According to hybrid DFT (HSE06), H interstitial in the interfacial region of HfO<sub>2</sub> on In-terminated (001) InP (0.5 Å into the amorphous HfO2 from interface 2, the lower cation-terminated (001) face of InP against HfO2, bonded to 1 H at charge +1, bonded to 1 Hf + 1 In at charge -1, Fermi level at the VBM of InP, against H2 molecules) (remark: one site in one model; not checked against measurements) has a formation energy of the defect with charge q = -1 of 1.91 eV. According to DFT (r2SCAN), interstitial Li at the Lomer edge dislocation in Si (Fd-3m) (Burgers vector 1/2⟨110⟩, line along ⟨110⟩, glide plane (001), core structure: 5/7 ring, one defect per 15.4 Å of line) (remark: this method missed its lab check; the crystal between the cell's cores is strongly sheared) has a binding energy to the dislocation in charge state +1 (positive = attractive) of 0.41 eV. At the r2SCAN+rVV10 on r2SCAN geometries level, the recoil ejection of F from the surface of fluorinated bixbyite In2O3(111), with 10.1 F per nm² (kick along the outward normal to the F atom, which has 1 F-In bond to the surface and is outermost, 1.78 nm² cell at 0 K) (remark: not checked against measurements) shows an energy cost of removing a neutral fluorine atom with all atomic positions fixed of 4.35 eV. According to rev-vdW-DF2, Rh(C2H4)Cp adsorbed on Rh(100) (remark: a bond is so stretched that an adsorbate may be little more than its pieces; a pose with a barely broken bond is lower; some starts fell apart, so it may be short-lived) has a nearest-neighbour distance from adsorbate Rh to surface Rh of 2.54 angstrom, a d(C_ads–Rh_surf), shortest of 2.10 angstrom, an intra-adsorbate Rh–C bond length of 2.34 angstrom, a length of the longest C-C bond within the adsorbed species of 1.49 angstrom, an intra-adsorbate Rh–H bond length of 1.87 angstrom and an intra-adsorbate C–H bond length of 1.17 angstrom. According to PBEsol ΔSCF on r2SCAN geometries, Al on Si's site next to F on O's site in Si2N2O (Cmc21) (charge 0, atom: F with 1 Si at 1.70 Å and 1 Al at 1.83 Å, part of the defect) (remark: such values missed their lab check, which had only other elements) has a F 1s binding energy minus that of fluorine substituting for oxygen in charge state +1 of -0.76 eV. At the LAK on r2SCAN geometries level, an In atom (bonded to 6 O; 2.58 Å from the defect) at an O vacancy with one H 2.1 Å away (charge -1; as H on metal; the missing O was bonded to 3 In; the metals nearest to the vacant site are In at 1.8 Å, In at 2.1 Å, In at 2.5 Å, In at 3.7 Å and In at 3.7 Å) in amorphous InGaZnO_x (In/Ga/Zn molar ratio 3/1/2) (remark: such values missed their lab check, which had only other elements; a learned potential made the glass; the structure isn't a minimum in HSE06; it may ionize in a larger cell; metals trap two of the electrons, and in HSE06 such forms are almost never as stable as charge +1) shows a C_Q (e²qQ/h) of ¹¹⁵In of -272 MHz. At the ωB97M-V//ωB97X-D3(BJ) level, the gas-phase reaction SiCl<sub>2</sub>I<sub>2</sub> + HI → SiClI<sub>3</sub> + HCl (remark: this method missed its lab check on activation energies) shows an activation enthalpy ΔH‡ at 298 K for the singlet pathway from isolated reactants of 176.1 kJ mol⁻¹. At the DFT (PBEsol) level, interfacial F at coincident Cu(111)/Ti(0001) (one solute atom per 0.66 nm², matched at 4:3 surface cells, rotated by 30°, Ti strained by -0.6% and -0.6%) (remark: not checked against measurements; an idealized interface, with no sites tried inside the Ti) shows an E<sub>seg</sub>,min (from a bulk Cu substitutional site, negative if bound) of -2.59 eV. At the r2SCAN ΔSCF on r2SCAN+rVV10 geometries level, a C atom (in CH6AlN2; bonded to 3 H and Al) of the adsorbed product of the step O-AlMe2* + N2H4 → O-AlMe(NHNH2)* + CH4 (earlier: AlMe3 monomer binds at O-H and loses Me as CH4) on α-cristobalite SiO2(101) with 4.9 single silanols per nm² (coverage 0.61 per nm²) (remark: its lab check passed, but had no case like this; the product may have lower forms) shows a binding energy E<sub>b</sub> of the carbon 1s level with respect to the vacuum level of the surface without adsorbates (calibrated to one measured line) of 289.32 eV. According to r2SCAN+rVV10//rev-vdW-DF2, Ti(N(CH3)2)Cl adsorbed on Si/Ti-terminated C54-TiSi2(131) (axes a < b < c) (remark: the same calculation in rev-vdW-DF2 missed its lab check) has a ΔE<sub>f</sub> (vs. Ti(s), CH<sub>4</sub>(g), NH<sub>3</sub>(g), HCl(g), H<sub>2</sub>(g)) of -2.81 eV. According to harmonic transition-state theory on optB88-vdW//rev-vdW-DF2, AlH(CH<sub>3</sub>)<sub>2</sub>* dissociation to Al(CH<sub>3</sub>)<sub>2</sub>* and H* on the Al/Co-terminated CoAl(110) surface at a preadsorbed Al coverage of 14.3 nm⁻² (0.91 nm² cell) (remark: the same calculation in rev-vdW-DF2 missed its lab check on clean surfaces' barriers; it may split as it lands) has a log10 of the rate constant of the forward reaction in s⁻¹ at 200 °C of 11.9, a log10 of the rate constant of the forward reaction in s⁻¹ at 300 °C of 12.2 and a log10 of the rate constant of the forward reaction in s⁻¹ at 400 °C of 12.4. According to PW6B95-D3(BJ)//ωB97X-D3(BJ), the gas-phase reaction of (η5-C5H5)In with CH<sub>3</sub>OH to form In(CH<sub>3</sub>O) and C5H6 (remark: the same calculation in ωB97M-V missed its lab check on activation energies; the saddle lies below the separated products) has an activation enthalpy ΔH‡ at 298 K for the singlet pathway from isolated reactants of 66.3 kJ mol⁻¹. According to DD-PBE0 on HSE06 geometries, Cd incorporated on the Ga sublattice paired with S incorporated on the N sublattice (Cd<sub>Ga</sub>–S<sub>N</sub>) in wurtzite GaN (No. 186) (charge +1, spin 1/2, about C1 symmetry, nucleus: Ga with 4 N at 1.93 to 1.95 Å, 1.95 Å from the atom with the most spin, the lower in isotropic coupling's size of 2 such) has an e²qQ/h for ⁶⁹Ga of 11.1 MHz and a N↑ − N↓ in the atom's Voronoi cell of -0.003 electrons. At the RPBE level, Cu diffusion along the coincidence interface of Ru(0001) with N-terminated WC-type TaN(0001) (matched at 16:13 surface cells, rotated by 13.9°, TaN strained by 2.2% and 2.2%) (remark: the same calculation in r2SCAN missed its lab check; an idealized interface) shows an energy of substitutional Cu above the most favourable Cu configuration there of 0.00 eV. At the r2SCAN+rVV10 level, perovskite KTaO3 with 6 Na for K in 8 formula units (one quasi-random cell, stress-free, space group P42mc) (remark: not checked against measurements) shows a normalised weight w_O at the valence band edge of 0.99 and a Ta contribution to the conduction band minimum of 0.96. At the PBEsol on HSE06 geometries level, N incorporated on the O sublattice paired with the Al vacancy (N<sub>O</sub>–V<sub>Al</sub>) in theta-Al<sub>2</sub>O<sub>3</sub> (charge -1, spin 1/2, on the Al site with 4 O at a mean 1.77 Å and the O site with 3 Al at a mean 1.79 Å, about C1 symmetry, nucleus: Al with 5 O at 1.82 to 1.97 Å and 1 N at 2.02 Å, part of the defect, 2.02 Å from the atom with the most spin) (remark: this charge is never the stable one; the isotropic part lacks core polarization) shows a ²⁷Al isotropic hyperfine coupling constant of -10.3 MHz and a ²⁷Al anisotropic hyperfine constant b (A∥ = a + 2b) of 1.33 MHz. According to r2SCAN+rVV10, a free-standing (112) film of 8 cation layers cut from tetragonal (P42/nmc) HfO2 (indexed on a 3.6 × 3.6 × 5.2 Å cell, with 1 NH3 taken up on each face per 36 Å² cell) (remark: not checked against measurements; the bare film is only metastable; it may have no barrier to the lower form; only metastable) has a reaction energy per NH<sub>3</sub> taken up by the bare film (negative if exothermic) of -1.975 eV. At the hybrid DFT (HSE06) level, Pb incorporated on the Al sublattice (Pb<sub>Al</sub>) in indium aluminum phosphide InAlP<sub>2</sub> (No. 115) shows a nearest-neighbour distance d<sub>NN</sub> of Pb (neighbour: P), charge +1 of 2.57 angstrom, a Δr(Pb) from the lattice site, q = +1 of 0.01 angstrom, a nearest-neighbour distance d<sub>NN</sub> of Pb (neighbour: P), charge 0 of 2.67 angstrom, a Δr(Pb) from the lattice site, q = 0 of 0.02 angstrom, a nearest-neighbour distance d<sub>NN</sub> of Pb (neighbour: P), charge -1 of 2.75 angstrom and a Δr(Pb) from the lattice site, q = -1 of 0.23 angstrom. According to ωB97M-V//ωB97X-D3(BJ), gaseous CoCp(NCMe) (name: (acetonitrile)(cyclopentadienyl)cobalt) (remark: not checked against measurements; a ground state's spin is unsure; the ion may have a lower form) has an adiabatic electron affinity of 0.82 eV. At the PBEsol ΔSCF on r2SCAN geometries level, an added C atom (bonded to 3 W at 2.09 to 2.21 Å and 2 Hf at 2.23 to 2.38 Å; 1.4 Å outside the electrode's outer plane) at C on O's site (1.4 Å outside the electrode's outer plane) in a stack of m-HfO<sub>2</sub>(010) sandwiched by W(110) electrodes (remark: atoms' shifts narrowly missed their lab check; one small model of the interface; atoms move off their sites; the oxide's binding energies are probably too high) shows a C 1s XPS peak position in binding energy (E<sub>F</sub> = 0, calibrated to one measured peak) of 282.87 eV. At the DFT (r2SCAN) level, an H atom (neighbours Ga at 1.62 Å (which has 3 O), Ga at 1.92 Å (4 O); nearest O at 2.61 and 2.64 Å) at an O vacancy holding two H (charge +2; as one H on metal and a hydroxyl; the missing O was bonded to 3 Ga; nearest metals Ga at 1.7 Å, Ga at 2.1 Å, Ga at 2.9 Å, Ga at 3.3 Å and Ga at 3.4 Å) in Ga<sub>2</sub>O<sub>3</sub> (amorphous) (remark: such values missed their lab check, which had only other elements; a learned potential made the glass) shows a C_Q (e²qQ/h) of ²H of 0.067 MHz and an asymmetry η<sub>Q</sub> of the quadrupole coupling tensor of 0.34. At the hybrid DFT (HSE06) level, Co in an interstitial position (Co<sub>i</sub>) in monoclinic ZrO<sub>2</sub> (No. 14) (remark: a lower state may be missing; less sure for a partly filled d or f shell; the host's gap may be too narrow; this method missed its lab check) shows an acceptor level (0/-) below E<sub>c</sub> of 0.34 eV. According to rev-vdW-DF2, the reaction CCHCHCHCCC* → CCHCHCHC* + C2* on Al/Ru-terminated RuAl(110) has a length of the breaking C-C bond at the TS of 1.90 angstrom, a transition-state imaginary-mode wavenumber with immobile slab atoms, sign dropped of 405 cm^-1, a Bader charge on the adsorbate in the transition state (net) of -2.35 e and a zero-point vibrational energy correction to the forward reaction barrier of -0.06 eV. At the harmonic transition-state theory on RPBE//rev-vdW-DF2 level, the elementary step HI* + F* ⟶ HF* + I* on F-precovered Mo(110) at 10.7 F per nm² (1.12 nm² cell) (remark: an adsorbed state may be short-lived; the layer rearranges into a higher form than its reference, and a lower one may exist; the layer has a lower arrangement that the search missed) shows a log10 of the forward reaction rate per site in s⁻¹ at unit coverages and 200 °C of 9.1, a log10 of the forward reaction rate per site in s⁻¹ at unit coverages and 300 °C of 9.7, a log10 of the forward reaction rate per site in s⁻¹ at unit coverages and 400 °C of 10.1 and a log10(k<sub>rev</sub>/s⁻¹) at 300 °C, per site at unit coverages of 1.8.